GaAs (P63mc), inversion domain boundary of Holt's type on (10-10) by PBEsol on r2SCAN geometries (remark: not checked against measurements) => planar fault energy 392 mJ/m²
RuAl (Pm-3m, cubic), one O atom captured by the Ru monovacancy by PBEsol on rescaled r2SCAN geometries (remark: not checked against measurements) => log10 of the vacancy-to-host-atom ratio at which half of the oxygen is trapped at 100 °C -13.8, log10 of the vacancy-to-host-atom ratio at which half of the oxygen is trapped at 400 °C -8.0, log10 of the vacancy-to-host-atom ratio at which half of the oxygen is trapped at 800 °C -5.4
Pt2CuIn (P4/mmm, tetragonal), (001) top surface, current in that plane and perpendicular to [100], single crystal with fully diffuse surfaces by r2SCAN + a Boltzmann size-effect model (remark: not checked against measurements; its bulk resistivity comes from a calculation that missed its lab check) => resistivity of a 5 nm wide square wire at 295 K 42.0 micro-ohm cm, resistivity of a 10 nm wide square wire at 295 K 26.2 micro-ohm cm, resistivity of a 20 nm wide square wire at 295 K 17.7 micro-ohm cm
the reaction CO2* → CO* + O* on Ru(10-11) by rev-vdW-DF2 => dTS(C-O), breaking bond 1.68 angstrom, modulus of the imaginary harmonic frequency of the transition structure on a rigid slab 421 1/cm, total net Bader charge of the adsorbed species in the TS geometry -0.94 e, E_ZPE(TS) − E_ZPE(IS) -0.04 eV
HfF4(100) slab, reaction Hf* + 4 F* + CH3CN(g) → Hf vacancy + HfF4(CH3CN)(g) at a top Hf atom (originally bonded to 6 F), 1.52 nm² cell by r2SCAN+rVV10 (remark: not checked against measurements) => overall reaction energy, normalised to the number of atoms removed 2.79 eV
Al-doped SiGe (F-43m, 8.7×10²⁰ cm⁻³, 3.7% of Ge sites substituted), ordered alloy, periodic array of neutral dopants, at the undoped r2SCAN lattice, no spin-orbit coupling by HSE06 on r2SCAN geometries (remark: this method missed its lab check) => optical effective mass of holes m*_opt 0.331 m_0, unscreened plasma frequency 1.90 eV
gas-phase ligand exchange between Si(CH3)3(N(CH3)2) and AlH3 to give SiH(CH3)2(N(CH3)2) and AlH2(CH3) by transition-state theory with Eckart tunneling on CCSD(T)//ωB97X-D3(BJ) (remark: not checked against measurements) => base-10 logarithm of the limiting high-pressure rate constant k∞ in cm³ molecule⁻¹ s⁻¹ at 100 °C -26.1, base-10 logarithm of the limiting high-pressure rate constant k∞ in cm³ molecule⁻¹ s⁻¹ at 200 °C -23.8, base-10 logarithm of the limiting high-pressure rate constant k∞ in cm³ molecule⁻¹ s⁻¹ at 300 °C -22.3, base-10 logarithm of the limiting high-pressure rate constant k∞ in cm³ molecule⁻¹ s⁻¹ at 400 °C -21.2
free-standing Hf0.5Zr0.5O2 slab (parent phase: polar orthorhombic Pca21, orientation: (111), cation layers: 5), polar axis c, Hf and Zr in alternate planes, with 2 × (O replaced by 2 F) on each face per 45 Å² cell by r2SCAN+rVV10 (remark: not checked against measurements) => average bond length of 4-fold coordinated O at the positive polar surface 2.21 angstrom, average Bader charge of O_4c on the P+ surface -1.34 e
a free-standing (011) film of 8 cation layers cut from polar orthorhombic (Pca21) HfO2, polar axis c, with 2 H2O taken up on each face per 37 Å² cell by one-shot HSE06 on r2SCAN+rVV10 orbitals and geometries (remark: the same calculation in r2SCAN+rVV10 missed its lab check; includes the effect of the field from its faces' net charge; rough, as the bare film leaves this phase) => ΔE per adsorbed H2O with respect to the clean film (negative when adsorption is favored) -1.093 eV
amorphous InGaZnO4 with 6.9 OH groups/nm², surface O atom (bonded to H and Ga, and to Ti of the adsorbate; 0.9 Å below the adsorbate-free surface's top heavy atom) beside intact adsorbed Ti(NMe2)4, coverage 0.86 per nm² by HSE06 ΔSCF on r2SCAN+rVV10 geometries (remark: its lab check passed, but had no case like this; one small patch, and a learned potential made the glass; the surface is metastable, as it has a lower form) => O 1s core-electron binding energy (CEBE) from the adsorbate-free substrate's vacuum level on a scale anchored to one measured line 536.15 eV, XPS chemical shift of O 1s from the substrate component 1.61 eV
CoSi2 (Fm-3m), free-standing 2.97 nm thick (111) film, 29 atomic layers, both faces Si-terminated and cut 1.53 Å above the next Si layer, 300 K, current along [10-1] by r²SCAN (remark: not checked against measurements) => ballistic conductance per unit width at E − EF = -0.2 eV 31.0 G₀/nm, ballistic conductance per unit width at E − EF = -0.1 eV 29.2 G₀/nm, ballistic conductance per unit width at E − EF = +0.1 eV 26.9 G₀/nm, ballistic conductance per unit width at E − EF = +0.2 eV 25.1 G₀/nm
(100) face of β-ZrF4, reaction Zr(OCH3)* + F* + Si(CH3)3(OCH3)(g) → Zr(OCH3)2* + SiF(CH3)3(g) at a top Zr atom (originally bonded to 6 F), 1.54 nm² cell by rev-vdW-DF2//r2SCAN+rVV10 (remark: not checked against measurements; a state may be metastable) => energy of reaction for ligand uptake -0.24 eV
gas-phase ligand exchange Ni(CH2CHCH2)Cp + SiH2Cl2 → NiCpCl + SiH2ClCH2CHCH2 by PW6B95-D3(BJ)//ωB97X-D3(BJ) (remark: not checked against measurements) => enthalpy change of the reaction at 298 K 10.7 kJ/mol
isolated neutral Ga–Os atom pair, lowest electronic state found, spin-unrestricted by scalar-relativistic CCSD(T) (remark: unlike r2SCAN's) => net unpaired electron count at an internuclear distance of 1.5 Å 1
amorphous In-Ga-Zn oxide (In:Ga:Zn = 3:1:2), O atom (bonded to 1 Ga and 3 Zn; 3.06 Å from the defect) at an O vacancy (charge 0; the missing O was bonded to 1 In, 1 Ga and 2 Zn; nearest metals Ga at 1.7 Å, In at 1.9 Å, Zn at 2.4 Å, Zn at 2.9 Å and Zn at 2.9 Å) by HSE06 on r2SCAN geometries (remark: such values missed their lab check; a learned potential made the glass; includes a lasting rearrangement of the glass) => ¹⁷O quadrupole coupling C_Q (eQV_zz/h) 3.21 MHz
the reaction cyclo[C(CHCH2)CHCHCHCH]* → cyclo[C(CHCH)CHCHCHCH]* + H* on Ir(211) by harmonic transition-state theory on rev-vdW-DF2 (remark: this method missed its lab check on barriers) => lg(k_fwd/s⁻¹) at 200 °C 7.0, lg(k_fwd/s⁻¹) at 300 °C 8.0, lg(k_fwd/s⁻¹) at 400 °C 8.8, log10 of the reverse rate constant in s⁻¹ at 300 °C, per site at unit coverages 7.8
Y/Mo co-substituted Pca2₁ ZrO2 (Y on 12.5% of cation sites, Mo on 6.25% of cation sites), stress-free, one quasi-random Zr26Y4Mo2O64 cell by r2SCAN+rVV10 => average Born effective charge of Y 4.07 e, average Born effective charge of Zr 5.39 e, average Born effective charge of Mo 6.21 e, average Born effective charge of O -2.64 e
gaseous CHF2CF2CHF2, name: 1,1,2,2,3,3-hexafluoropropane by ωB97X-D3(BJ) => Hirshfeld charge on each F atom -0.08 e, net charge on each CH group from Hirshfeld population analysis 0.18 e, Hirshfeld charge on the C atom not bonded to H 0.09 e
dissociative (e,2e) reaction of gas-phase ZnCl(OCH2CF3) leading to neutral ZnCl and structurally rearranged OCH2CF3⁺ by r2SCAN-D4//ωB97X-D3(BJ) (remark: not checked against measurements) => thermodynamic threshold (T = 0 K) 11.50 eV
gas-phase dissociative ionization e⁻ + TeH(NHMe) → TeH⁺ + NHMe + 2 e⁻ by B2GP-PLYP-D3(BJ)//ωB97X-D3(BJ) (remark: not checked against measurements) => thermodynamic threshold (T = 0 K) 10.84 eV
aqueous reaction CH3C(O)OOH + H15FSi10 (SMILES F[SiH]1[SiH]2[SiH2][SiH]3[SiH2][SiH]([SiH2]2)[SiH2][SiH]1[SiH2]3) → CH3COOH + H15FOSi10 (SMILES F[SiH]1O[SiH]2[SiH2][SiH]3[SiH2][SiH]([SiH2]2)[SiH2][SiH]1[SiH2]3), undissociated molecules at 1 mol/L in pure water, no explicit solvent by DLPNO-CCSD(T)/CBS//B3LYP-D4 plus ωB97M-V/SMD solvation (remark: checked against only a few measurements) => ΔG of reaction (25 °C) -506.6 kJ/mol
a 4-atom Fe cluster on bare TiN(100), lowest form found, unreacted with the surface by RPBE (remark: the same calculation in r2SCAN+rVV10 missed its lab check; its magnetic state differs between methods) => binding energy per atom relative to isolated adatoms (positive = bound) 0.95 eV, ΔE for detaching one adatom to infinite separation on the surface 1.66 eV, energy per atom relative to the bulk metal 1.47 eV, average energy per atom needed to remove all atoms of the cluster from the surface to vacuum as free atoms 2.80 eV, energy to split into supported clusters of 2 and 2 atoms 1.67 eV
ZnBr2 (I4_1/acd, tetragonal) by optB88-vdW//rev-vdW-DF2 (remark: not checked against measurements) => Gibbs formation energy at 200 °C under 1 bar Br2, from solid Zn, harmonic phonons -0.890 eV/atom, Gibbs formation energy at 300 °C under 1 bar Br2, from solid Zn, harmonic phonons -0.839 eV/atom, Gibbs formation energy at 400 °C under 1 bar Br2, from solid Zn, harmonic phonons -0.788 eV/atom
interstitial H in non-crystalline Ga-Zn oxide of metal ratio Ga:Zn = 2:1, charge -1, with H bonded to Ga at 1.55 Å, and 2.54 Å from the nearest O by r²SCAN (remark: a learned potential made the glass; this method's wavenumbers just missed their lab check) => highest H vibrational frequency in the harmonic approximation 1941 1/cm, Bader atomic charge of H -0.40 e
gas-phase reaction VCl3(OtBu) → VCl3 + OtBu by ωB97M-V//PBE0-D3(BJ) (remark: not checked against measurements; unsure, as CCSD(T) disagrees) => ΔH_diss(298 K) of the bond 312.3 kJ/mol, reaction Gibbs energy, ΔrG, at T = 298 K and p = 1 bar 259 kJ/mol, reaction Gibbs energy, ΔrG, at T = 500 K and p = 1 bar 221 kJ/mol, reaction Gibbs energy, ΔrG, at T = 700 K and p = 1 bar 183 kJ/mol
neutral complex [Ni(C2H6O7P2)(H2O)4] in water, octahedral, triplet, ligand bound by 2 phosphoryl O, protonated at alcohol O and phosphoryl O ×2; ligand, in any protonation state: 1-hydroxyethane-1,1-diphosphonate by B3LYP-D4/C-PCM with no outer waters => harmonic frequency of the highest-energy normal mode 3827 1/cm
the second intermediate in the aqueous cleavage of the Si-N bond of Si(NH2)3-NH2 (a cluster model of silicon nitride) by HF2⁻ with NH4⁺, 3 further explicit waters, etchant at 1 mol/L, its parts already together, associative path; at this point: adduct by ωB97M-V/SMD//B3LYP-D4 => Si-N Wiberg bond order (bond to the leaving group) 0.44, intrinsic atomic orbital partial charge on the central silicon atom 1.79 e, IAO partial charge of the leaving nitrogen atom -0.79 e, Si-F Wiberg bond order (new bond) 0.49
isolated neutral Ag–In atom pair, lowest electronic state found, spin-unrestricted by scalar-relativistic MP2 (remark: unlike r2SCAN's) => net unpaired electron count at an internuclear distance of 1.5 Å 0.00
restructured bare (010) surface of β-Ga2O3 following adsorption of 15.3 molecules of HF per square nanometer, 1.37 nm² cell by r2SCAN+rVV10 (remark: a rebuilt layer, which a real surface needn't reach; from a provisional projection) => initial-state average ICOHP of the back bonds to Ga left unbroken, for surface O that gains 1 added H neighbors -5.41 eV, post-modification mean ICOHP of surviving back bonds to Ga at surface O bonded to 1 added H -5.31 eV
hexagonal GaN, Ni interstitial defect (Ni(i)), charge +1, spin 1/2, about Cs symmetry, nucleus: N with 1 Ni at 1.92 Å and 4 Ga at 1.93 to 2.10 Å, 1.92 Å from the atom with the most spin by DD-PBE0 on HSE06 geometries => ¹⁴N Fermi contact hyperfine constant 3.12 MHz, axial part b of the ¹⁴N hyperfine interaction (A∥ = a_iso + 2b) 3.66 MHz, ¹⁴N quadrupole coupling constant e²qQ/h -0.59 MHz, Voronoi atomic spin population ρ 0.071 electrons
a single Cu adatom on W(110) with Pb in a quarter of its top layer by transition-state theory on RPBE with r2SCAN+rVV10's prefactor (remark: not checked against measurements; the added element's arrangement is assumed) => adatom hop rate per path along the easy diffusion direction at 25 °C 6.7 s⁻¹, adatom hop rate per path along the easy diffusion direction at 100 °C 1800 s⁻¹, adatom hop rate per path along the easy diffusion direction at 250 °C 1e+06 s⁻¹, adatom hop rate per path along the easy diffusion direction at 400 °C 3.5e+07 s⁻¹
RhAl (Pm-3m), free-standing 0.81 nm diameter [111] nanowire, 20 atoms per repeat, as Al10Rh10 by r²SCAN => density of states at the Fermi level 0.286 states/(eV atom)